Simulation summary

Co7Al3 (C2/m, monoclinic) / r²SCAN / unscreened plasma frequency 5.40 eV / r.m.s. Fermi speed 5.06 ×10⁵ m/s / ρ·λ 11.1 ×10⁻¹⁶ Ω m² / minimum unscreened plasma frequency 4.97 eV / ħω_p (max) 5.92 eV / product of resistivity and electron mean free path along the most favourable axis 8.29 ×10⁻¹⁶ Ω m²
CaScCu2Si2 (P-3m1) / r²SCAN / ε″ (interband, 3 eV) 9.9 / ε″ (interband, 5 eV) 8.8
CeGdAl2O6 (Imm2, orthorhombic) / r2SCAN+U / 4f orbital population per Gd atom (occupied states) 7.1 / Gd 4f-band center vs. VBM (occupied states) -5.34 eV / 3p orbital population per Al atom (occupied states) 0.6 / Al 3p-band center vs. VBM (occupied states) -6.47 eV / 2p orbital population per O atom (occupied states) 5.0 / O 2p-band center vs. VBM (occupied states) -4.77 eV
Rb3Bi2As (C2/c, monoclinic) / r2SCAN+rVV10 / average volume of rubidium atoms by Bader partitioning 32.5 Å3 / average volume of bismuth atoms by Bader partitioning 52.9 Å3 / average volume of arsenic atoms by Bader partitioning 44.7 Å3